PBEsol on HSE06 geometries predicts that the mean line of the regular O atoms inside the amorphous InGaZn4O7 in a stack of all-amorphous HfO$_{2}$-on-InGaZn$_{4}$O$_{7}$ stack (remark: one small model of the interface) has a standard deviation over atoms of the initial-state O 1s shift of 0.29 eV.
ωB97M-V//r2SCAN+rVV10 gives the reaction O-H* + Hf(NEtMe)4 → O-Hf(NEtMe)3* + HNEtMe (Hf(NEtMe)4 = tetrakis(ethylmethylamido)hafnium) at a full inhibitor layer of trimethoxy(propyl)silane (bound by Si(nPr)(OMe)3 + H* → SiC5H13O2* + CH4O; 2.8 per nm²), less one molecule per cell, on non-crystalline SiO$_{2}$ with 4.1 surface OH groups per square nanometer (1.45 nm² of surface per supercell) (remark: not checked against measurements; one patch of a glass that a learned potential made; the slab has a lower form) a reaction energy (from the separated reactants to the adsorbed products) of -1.92 eV and a reaction energy (from the separated reactants to the separated products) of -0.93 eV.
r2SCAN with HSE06 band edges predicts that the Li$_\text{i}$ defect in rutile GeO$_{2}$ [P4$_{2}$/mnm, tetragonal] (each chemical potential set to the energy per atom of the pure element) (remark: a lower state may be missing; not checked against measurements) has a formation energy with Fermi level in mid gap of -1.80 eV and a most stable charge with Fermi level in mid gap of 1 e.
DFT (r2SCAN) predicts that ZrO$_{2}$:Y (Pca2₁, 6.25% cation-site substitution, 1.56% of O sites vacant for charge balance) (Zr$_{30}$Y$_{2}$O$_{63}$ SQS (one configuration), (001) film strained biaxially by +2%, collective polarization reversal, anions crossing the cation planes, Pbcm-mediated) (remark: not checked against measurements) has a switching barrier of 157.6 meV per formula unit, an energy of the reversed state relative to the start, with the dopants left in place of 3.3 meV per formula unit and a spontaneous polarization (half the charge switched along c) of 71.5 μC/cm².
RPBE on rescaled rev-vdW-DF2 geometries gives a single F-for-Ti substitution 1.0 Å under the terminating Si plane of C54 TiSi$_{2}$(111) (lattice parameters a < b < c, F moves off the lattice site on relaxation) (remark: the same calculation in rev-vdW-DF2 missed its lab check on pure metals; the clean surface is partly reconstructed) a substitution energy (F taken from gaseous HF minus ½ H2, Ti returned to solid Ti) of 1.48 eV and a segregation energy (from the like site 4.7 Å deep, negative if this site is favored) of -3.17 eV.
DD-PBE0 on HSE06 geometries gives the V$_\text{Zn}$ defect in wurtzite ZnO (charge -1, spin 1/2, about Cs symmetry, nucleus: Zn with 4 O at 1.96 to 1.98 Å, 4.82 Å from the atom with the most spin, mean of 2 alike) a net spin on the atom (in its Voronoi cell) of 0.001 electrons.
HSE06-D3//r2SCAN+rVV10 predicts that benzaldehyde adsorbed on bare monoclinic WO3(001) (non-dissociative adsorption, θ = 0.92 nm⁻²) has an adsorption energy (negative if bound) of -1.23 eV.
r2SCAN molecular dynamics predicts that one impact of a neutral 25 eV Ar atom on clean (110) surface of tungsten (incident along the normal, on a line that passes 0.87 Å from W at the top and 0.84 Å from W 2.1 Å below the top, slab at 0 K) (remark: one trajectory, not a mean) has a kinetic energy of the atoms that stay (at the run's end, after 312 fs) of 3.15 eV, a gain in potential energy (at the run's end, after 312 fs) of 3.82 eV and an energy carried off by the damping that stands for the surrounding solid (at the run's end, after 312 fs) of 2.75 eV.